Simulation summary

When a Si atom (in Cl3Si; bonded to 3 Cl, and to 2 Mo of the surface) of the adsorbed product of the step SiCl4 → SiCl3* + Cl* on bare Mo(110) (coverage 0.89 per nm²) is calculated with PBEsol ΔSCF on r2SCAN+rVV10 geometries (remark: not checked against measurements; the product may have lower forms), the ΔBE(Si 2p3/2) vs. Si bonded to 4 Cl in gas-phase SiCl4, after adding the work function Φ of the adsorbate-free surface is -4.08 eV.

We ran PBEsol ΔSCF on r2SCAN+rVV10 geometries on a Si atom (bonded to 2 Cl, and to 3 Rh of the surface) of intact adsorbed SiCl2 on bare Rh(111) (coverage 1.01 per nm²) (remark: its lab check passed, but had no case like this; at best metastable, as a reacted form is lower) and found that its Si 2p3/2 XPS peak position on a Fermi-referenced binding-energy scale calibrated with one measured line is 100.36 eV.

When a Zn atom (bonded to 3 O; 2.92 Å from the defect) at an O vacancy holding one H (charge +1; as H on metal; the missing O was bonded to 1 Ga and 2 Zn; nearest metals Ga at 1.9 Å, Zn at 2.0 Å, Zn at 2.6 Å, Zn at 2.8 Å and Zn at 2.9 Å) in amorphous Ga-Zn-O with Ga:Zn = 1:5 is calculated with r2SCAN (remark: such values missed their lab check; a learned potential made the glass; includes a lasting rearrangement of the glass), the C_Q(⁶⁷Zn) is 47.5 MHz and the asymmetry ηQ of the quadrupole coupling tensor is 0.67.

We ran HSE06 on an O vacancy near the interface of amorphous Al2O3 on amorphous SiO2 (5.4 Å into the amorphous Al2O3 from interface 2, at a site bonded to 2 Al, Fermi level at the VBM of amorphous Al2O3, against O2 molecules) (remark: one site in one model; not checked against measurements) and found that its E_f (q = +1) is 2.15 eV and its E_f (q = 0) is 5.68 eV.